Computed values

According to DFT (r2SCAN), ZnLi7 in Fm-3m, cubic has a formation energy per atom of -0.02 eV per atom.

According to RPA@r²SCAN, fluorite ZrO2 has a formation energy per atom of -3.65 eV per atom. Measurements on ZrO2 (phase not stated) find a formation enthalpy of -3.7915 eV/atom (single crystal, 298.15 K, combustion calorimetry).

At the DFT (r2SCAN) level, InSbSe2 in C2/m, monoclinic shows a formation energy per atom of -0.44 eV per atom.

According to DFT (PBEsol), Cu2TiN2 in P-3m1 has a formation energy per atom of -0.45 eV per atom.

According to RPA@r²SCAN, BaZnBiH in P3m1, trigonal (remark: doubtful: it includes the strain energy of another functional's geometry) has a formation energy per atom of -0.70 eV per atom.

At the PET-MAD-S 1.6+D3(BJ) (machine-learned potential) level, C7F5N in Pc, monoclinic shows a formation energy per atom of -0.54 eV per atom.

At the LAK level, GeHf6C6Sn in R3m (remark: doubtful: it includes the strain energy of another functional's geometry) shows a formation energy per atom of -0.20 eV per atom.

At the DFT (r2SCAN) level, ScFe5 in P6/mmm, hexagonal shows a formation energy per atom of 0.00 eV per atom.

According to hybrid DFT (HSE06), Cs6AgAuO2 in P-6m2, hexagonal has a formation energy per atom of -0.65 eV per atom.

At the SevenNet-l3i5 (machine-learned potential) level, Zr3MnAl3Si2 in P-62m, hexagonal shows a formation energy per atom of -0.66 eV per atom.

According to DFT (PBEsol), Ti3Zr3VBi2 in P-62m has a formation energy per atom of -0.26 eV per atom.

At the N12 level, Ga2Al4N3As3 in Cm (remark: doubtful: it includes the strain energy of another functional's geometry) shows a formation energy per atom of -0.29 eV per atom.